{"formula": "reaction In(CH₃)₃(g) + SiH₄(g) → In(SiH₃)(CH₃)₂(g) + CH₄(g)", "xc": "ωB97X-D3(BJ)", "length of the new indium–silicon bond in the first reaction product [Å]": 2.55, "Mayer bond index for the In-Si bond formed in the first product": 0.92, "q_In (Hirshfeld, product 1) [e]": 0.51, "length of the newly formed H–C bond in the second product [Å]": 1.10, "Mayer bond index for the H-C bond formed in the second product": 1.00}